{"compound": "(010) orthorhombic Nb2VSn surface", "space_group": "Ama2", "system": "film 3.7 angstroms in thickness", "method": "DFT-LDA", "remark": "doubtful: it includes the strain energy of another functional's geometry", "surface energy [J/m²]": 2.38}
{"compound": "(10-10) trigonal ZrTi2N3 surface", "space_group": "P-3m1", "system": "film 8.0 angstroms in thickness", "method": "DFT (PBE)", "remark": "doubtful: it includes the strain energy of another functional's geometry", "surface energy [J/m²]": 2.61}
{"compound": "(10-10) trigonal HfZr2N3 surface", "space_group": "P-3m1", "system": "film 5.6 angstroms in thickness", "method": "vdW-DF2", "remark": "doubtful: it includes the strain energy of another functional's geometry", "surface energy [J/m²]": 2.23}
{"compound": "(11-20) trigonal ordered HgSe0.5Te0.5 surface", "space_group": "P3m1", "system": "film 8.9 angstroms in thickness", "method": "PBE+D3(BJ)", "remark": "doubtful: it includes the strain energy of another functional's geometry", "surface energy [J/m²]": 0.24}
{"compound": "(111) vacancy-ordered double perovskite K2PtBr6 surface", "system": "film 17.3 angstroms in thickness", "method": "DFT (PBE)", "surface energy [J/m²]": 0.06}
{"compound": "(001) rock-salt NbC surface", "system": "film 11.2 angstroms in thickness", "method": "DFT (PBEsol)", "remark": "doubtful: it includes the strain energy of another functional's geometry", "surface energy [J/m²]": 1.64, "experimental value": "NbC (Fm-3m): mean surface energy 2.35 J/m²"}
{"compound": "(11-20) trigonal ordered Ga0.25Al0.75As surface", "space_group": "P-3m1", "system": "film 5.6 angstroms in thickness", "method": "DFT (PBE)", "remark": "doubtful: it includes the strain energy of another functional's geometry", "surface energy [J/m²]": 0.51}
{"compound": "half-Heusler MgNiBi", "space_group": "F-43m", "system": "(110) surface, 4.4 Å film", "method": "PET-OMat-S (machine-learned potential)", "surface energy [J/m²]": 0.74}
{"compound": "(11-20) rhombohedral TaNbCN surface", "space_group": "R3m", "system": "film 9.5 angstroms in thickness", "method": "PET-OMat-S (machine-learned potential)", "surface energy [J/m²]": 2.47}
{"compound": "(11-20) trigonal MnNiSeTe surface", "space_group": "P3m1", "system": "film 7.8 angstroms in thickness", "method": "DFT (PBE)", "remark": "doubtful", "surface energy [J/m²]": 0.18}
{"compound": "(110) fcc Ac surface", "system": "film 9.8 angstroms in thickness", "method": "DFT (r2SCAN)", "surface energy [J/m²]": 0.72}
{"compound": "(001) MgO surface", "system": "film 8.3 angstroms in thickness", "method": "rigid-ion Morse (force field)", "surface energy [J/m²]": 1.11, "experimental value": "surface energy 1.2 J/m² ((001) face, extrapolated to 0 K)"}
{"compound": "(100) tetragonal LaMnFeGe2 surface", "space_group": "I-4m2", "system": "film 8.2 angstroms in thickness", "method": "MACE-MPA-0 (machine-learned potential)", "surface energy [J/m²]": 1.24}
{"compound": "(100) tetragonal La4BiSb surface", "space_group": "I4mm", "system": "film 7.0 angstroms in thickness", "method": "DFT (PBE)", "surface energy [J/m²]": 0.77}
{"compound": "(010) orthorhombic HfTaSi surface", "space_group": "Pnma", "system": "film 3.6 angstroms in thickness", "method": "PET-MAD-S 1.6 (machine-learned potential)", "surface energy [J/m²]": 2.66}
{"compound": "(110) antifluorite Na2Se surface", "space_group": "Fm-3m", "system": "film 14.5 angstroms in thickness", "method": "DFT (r2SCAN)", "surface energy [J/m²]": 0.40}
{"compound": "Ga3NSb2", "space_group": "I-4m2", "system": "(100) surface, 7.8 Å film", "method": "MACE-MPA-0 (machine-learned potential)", "surface energy [J/m²]": 0.18}
{"compound": "(110) cubic PbGe surface", "space_group": "F-43m", "system": "film 9.1 angstroms in thickness", "method": "DFT (PBE)", "surface energy [J/m²]": 0.50}
{"compound": "(110) orthorhombic ScVGe4 surface", "space_group": "F222", "system": "film 4.4 angstroms in thickness", "method": "DFT (PBE)", "surface energy [J/m²]": 0.89}
{"compound": "NaYAsBr", "space_group": "R3m", "system": "(11-20) surface, 8.2 Å film", "method": "PET-OMat-S (machine-learned potential)", "surface energy [J/m²]": 0.58}
{"compound": "(010) orthorhombic Ti2Nb3CN4 surface", "space_group": "Immm", "system": "film 6.5 angstroms in thickness", "method": "DFT (PBE)", "remark": "doubtful: it includes the strain energy of another functional's geometry", "surface energy [J/m²]": 1.34}
{"compound": "(100) monoclinic Hf2Ta3 surface", "space_group": "C2/m", "system": "film 6.9 angstroms in thickness", "method": "PET-OMAD-S (machine-learned potential)", "surface energy [J/m²]": 1.89}
{"compound": "(001) β-CsCl surface", "system": "film 10.4 angstroms in thickness", "method": "WC", "remark": "doubtful: it includes the strain energy of another functional's geometry", "surface energy [J/m²]": 0.09}
{"compound": "Ti3NbCN3", "space_group": "Cm", "system": "(010) surface, 4.5 Å film", "method": "WC", "remark": "doubtful: it includes the strain energy of another functional's geometry", "surface energy [J/m²]": 3.32}